Simulation summary

- trigonal Zn₆SeSTe₄ (space group P3, No. 143): SevenNet-l3i5 (machine-learned potential) lowest q = 0 optical phonon frequency ν_opt (minus sign if imaginary) 43.38 cm-1
- orthorhombic Mg₂CdZn₂O₅ (space group Imm2, No. 44): r2SCAN lowest q = 0 optical phonon frequency ν_opt (minus sign if imaginary) 61.08 cm-1, orientationally averaged electronic relative permittivity εr,∞ 3.936, direction-averaged n(0) 1.984
- double perovskite BYNO, +5.4% [110]/[001] shear strain: PBE lowest q = 0 optical phonon frequency ν_opt (minus sign if imaginary) -83.94 cm-1
- rhombohedral HgMg₄S₅ (space group R3m, No. 160): PBEsol lowest q = 0 optical phonon frequency ν_opt (minus sign if imaginary) 28.14 cm-1
- tetragonal MoPt₂Ni₃Si₆ (space group P4mm, No. 99): SevenNet-l3i5 (machine-learned potential) lowest q = 0 optical phonon frequency ν_opt (minus sign if imaginary) 56.73 cm-1
- chalcopyrite silver aluminum diselenide, (110)-plane biaxial strain: -1.5%: PBE lowest q = 0 optical phonon frequency ν_opt (minus sign if imaginary) 24.23 cm-1
- normal spinel magnesium orthotitanate: r2SCAN lowest q = 0 optical phonon frequency ν_opt (minus sign if imaginary) 209.9 cm-1, orientationally averaged electronic relative permittivity εr,∞ 3.561, direction-averaged n(0) 1.887, birefringence Δn (ne − no) 0.000; vs experiment: refractive index = 1.959 (cubic, at 589 nm)
- tetragonal Pb₂GaNbO₆ (space group P4/mmm, No. 123): PBEsol lowest q = 0 optical phonon frequency ν_opt (minus sign if imaginary) -125.0 cm-1
- rhombohedral indium monotelluride (space group R3m, No. 160): PBE+D3(BJ) lowest q = 0 optical phonon frequency ν_opt (minus sign if imaginary) 33.00 cm-1
- tetragonal CsSbNb₂O₇ (space group P4/mmm, No. 123): MACE-MPA-0 (machine-learned potential) lowest q = 0 optical phonon frequency ν_opt (minus sign if imaginary) -241.2 cm-1
- rock-salt ScN (space group Fm-3m), +3% biaxial strain in the (111) plane: PBE lowest q = 0 optical phonon frequency ν_opt (minus sign if imaginary) 223.3 cm-1
- L12 FeCu3 (space group Pm-3m): PBE (remark: not the ground state) lowest q = 0 optical phonon frequency ν_opt (minus sign if imaginary) 152.2 cm-1
- orthorhombic GeSiO₄ (space group Cmmm, No. 65), (001) in-plane biaxial strain of +2%, no out-of-plane cell relaxation: PBEsol lowest q = 0 optical phonon frequency ν_opt (minus sign if imaginary) 187.6 cm-1
- cubic TlMnLaMoO₆ (space group F-43m, No. 216): PET-OMat-S (machine-learned potential) lowest q = 0 optical phonon frequency ν_opt (minus sign if imaginary) -202.3 cm-1
- monoclinic Cu₃In₂AlO₆ (space group C2/m, No. 12): SevenNet-0 (machine-learned potential) lowest q = 0 optical phonon frequency ν_opt (minus sign if imaginary) 69.25 cm-1
- tetragonal zirconium oxide (space group P4₂/nmc, No. 137), +1.5% [001]/[100] shear strain: PBE lowest q = 0 optical phonon frequency ν_opt (minus sign if imaginary) 75.56 cm-1
- Fe6GaBi (space group P-6m2): SevenNet-0 (machine-learned potential) lowest q = 0 optical phonon frequency ν_opt (minus sign if imaginary) 47.83 cm-1
- tetragonal hafnium dioxide, (001) in-plane biaxial strain of -3%, no out-of-plane cell relaxation: PBE (remark: doubtful) lowest q = 0 optical phonon frequency ν_opt (minus sign if imaginary) 114.6 cm-1
- orthorhombic LiScSTe (space group Pmm2, No. 25): BLYP lowest q = 0 optical phonon frequency ν_opt (minus sign if imaginary) 73.41 cm-1
- tetragonal InGa₂As₃ (space group I-4m2, No. 119), (001)-plane biaxial strain: -0.8%: PBEsol lowest q = 0 optical phonon frequency ν_opt (minus sign if imaginary) 53.16 cm-1
- TiNiCoAl (space group P4mm): MACE-MPA-0 (machine-learned potential) lowest q = 0 optical phonon frequency ν_opt (minus sign if imaginary) 165.2 cm-1
- GeSi7 (space group Amm2), +1% uniaxial strain along [001]: Tersoff (force field) lowest q = 0 optical phonon frequency ν_opt (minus sign if imaginary) 136.8 cm-1
- orthorhombic Cu₂NiSn (space group Amm2, No. 38): PET-OMat-S (machine-learned potential) lowest q = 0 optical phonon frequency ν_opt (minus sign if imaginary) 82.77 cm-1
- trigonal Ge₃Si (space group P3m1, No. 156), (0001)-plane biaxial strain: +1.2%: GFN1-xTB (tight binding) lowest q = 0 optical phonon frequency ν_opt (minus sign if imaginary) 45.86 cm-1